Computed values

## CH2 adsorbed on Mo(110) precovered with 1.1 PhMe per nm², slab cell with a surface area of 1.75 nm²
rev-vdW-DF2 results
remark: this method missed its lab check on clean surfaces; the clean surface's cell may differ in width
coverage-induced change in adsorption energy from the clean surface (positive if weaker): -0.01 eV

## HCO on Ir(211) with 1.6 preadsorbed MeCp ligands per nm², slab cell with a surface area of 1.82 nm²
optB88-vdW//rev-vdW-DF2 results
remark: the same calculation in rev-vdW-DF2 missed its lab check on clean surfaces; the clean surface's cell may differ in width
coverage-induced change in adsorption energy from the clean surface (positive if weaker): -0.02 eV